MgZrGa2 in P4/mmm, (211) surface
functional: r2SCAN meta-GGA
surface formation energy: 1.32 J/m2